Formula & Symmetry & Method & Remark & B/G ratio & Longitudinal sound velocity [km/s] & Shear sound velocity [km/s] & Mean sound velocity v$_m$ [km/s] & Debye temperature [K] & Lower limit of lattice thermal conductivity [W/m·K] \\
\hline
Hf$_4$InN & P2/m, monoclinic & r2SCAN & metallic, and in good metals electrons carry most of the heat & 2.13 & 4.23 & 2.28 & 2.54 & 285 & 0.69 \\
VGe$_2$ (vanadium digermanide) & Fddd, orthorhombic & r2SCAN & metallic, and in good metals electrons carry most of the heat & 2.00 & 5.57 & 3.05 & 3.40 & 404 & 1.0 \\
Mn3Rh3Pt2 & Cmmm & r2SCAN & metallic, and in good metals electrons carry most of the heat & 1.97 & 5.08 & 2.79 & 3.11 & 383 & 1.0 \\
C$_{24}$H$_{20}$BRb (rubidium tetraphenylborate) & I$\bar{4}$2m, tetragonal & r²SCAN+rVV10 & - & 2.11 & 3.46 & 1.86 & 2.08 & 283 & 0.83 \\
Fe$_3$CrSn$_2$(PO$_4$)$_6$ & R3, rhombohedral & r²SCAN+U & - & 2.25 & 6.84 & 3.61 & 4.04 & 516 & 1.4 \\
Ti4GeSiN2 & P-6m2 & r2SCAN & metallic, and in good metals electrons carry most of the heat & 1.71 & 7.88 & 4.51 & 5.01 & 644 & 1.7 \\
Co$_4$GeAs$_3$ & Pm, monoclinic & r2SCAN & metallic, and in good metals electrons carry most of the heat & 1.79 & 5.92 & 3.35 & 3.73 & 472 & 1.3 \\
Sc$_4$NiIn$_3$ & P4/mmm, tetragonal & r2SCAN & metallic, and in good metals electrons carry most of the heat & 1.87 & 4.82 & 2.69 & 3.00 & 325 & 0.75 \\